Calculated properties

tetragonal intermetallic Ti2IrAg (space group P4/mmm) / LDA+SOC / calculated band gap: 0.00 eV
cubic intermetallic LiTaPtZn (space group F-43m) / evGW0@PBEsol / calculated smallest direct gap: 1.713 eV
tetragonal InGa2AsBi2 (space group I-4m2) / PET-MAD-S 1.6 (machine-learned potential) / bulk modulus: 44 GPa
rhombohedral ordered In0.2Ga0.6Al0.2Sb (space group R3m), +2% (0001) biaxial strain / r2SCAN+SOC / volume: 31.2 Å³/atom
monoclinic K5AuIBr3 (space group Cm) / DFT-r2SCAN / energy of formation: -1.65 eV/atom
tetragonal ordered In0.2Ga0.4Al0.4As (space group I-4m2), -3% [110] uniaxial strain / GFN1-xTB (tight binding) / lowest optical phonon at the zone centre (negative if imaginary): 24.04 cm⁻¹
cubic intermetallic Ti2WAl (space group Fm-3m) / DFT-HSE06 / calculated band gap: 0.00 eV
tetragonal LiZn2ScSe4 (lithium zinc scandium selenide) (space group I-42m), at 1.5 GPa / DFT-r2SCAN / lowest optical phonon at the zone centre (negative if imaginary): 67.23 cm⁻¹ / mean electronic relative permittivity: 5.720 / long-wavelength refractive index (mean over directions): 2.392 / birefringence (extraordinary less ordinary index): 0.064